1. Sr6SnS8 [Fm-3m, No. 225]: SCAN effective mass of electrons 0.39 mₑ